First-principles data

Crystal	Space group	System	Functional	Remark	Electron affinity (EA) [eV]
Mn(SO4)2	C2/m	(110) facet, O-terminated, with O and S beneath, from the bulk band edges	HSE06	-	6.95
Ca2CrNbO6	P21/c	(001) surface, ending in 2 O over CrNb, from the bulk band edges	HSE06	-	2.59
MgIn2O4	P4122	(210) surface, ending in half a plane of Mg2O4 over MgIn3O4, from the bulk band edges	HSE06	-	4.30
SrSmCuS3	Pnma	(001) facet, terminated by a half-occupied layer of Sr, with S beneath, from the bulk band edges	r2SCAN	4f levels left out	1.06
C9H4MnN2O4	P21/c	(10-2) facet, OH-terminated, with H beneath, from the bulk band edges	HSE06	-	2.29
Nd3BeCrS7	P63	(10-10) facet, Nd-terminated, with S, S and BeS beneath, from the bulk band edges	HSE06	4f levels left out	0.89
SrPdO3	C2221	(110) facet, Sr-terminated, with O beneath, from the bulk band edges	r2SCAN	-	3.82
CaGe4O9	C2	(001) facet, O-terminated, with GeO2 and Ge beneath, from the bulk band edges	HSE06	-	4.20